Calculated properties

* wurtzite CoO(0001) with 5.7 bridging OH per nm² (a model of cobalt's native oxide) versus amorphous SiO2 with 4.1 OH per nm², initial uptake of bis(cyclopentadienyl)ruthenium with no inhibitor, partial pressure of the precursor: 10 Pa: transition-state theory on optB88-vdW//r²SCAN+rVV10 (no better than guessing on published processes) (remark: r2SCAN+rVV10 missed its lab check on sticking probabilities; first steps on ideal surfaces, not a film's selectivity; one patch of a glass that a learned potential made; the slab has a lower form; this approach missed its lab check on selectivity; this method nearly closes the oxide's gap; uptake on oxidised Co is rough) log10 of the uptake rate on oxidised Co over that on SiO2 (150 °C) 10.6, log10 of the uptake rate on oxidised Co over that on SiO2 (250 °C) 8.1, log10 of the uptake rate on oxidised Co over that on SiO2 (350 °C) 6.3